Calculated properties

Crystal  Space group  Functional  Formation energy [eV atom⁻¹]
PbInCl3  R-3, rhombohedral  r2SCAN+rVV10  -1.22
Sc4Rh2Pd3  P-3m1  DFT-r2SCAN  -0.88
Na3PdH5  P4/mbm, tetragonal  DFT-r2SCAN  -0.29
niobium oxytrifluoride (NbOF3)  P-1, triclinic  r2SCAN+rVV10  -3.22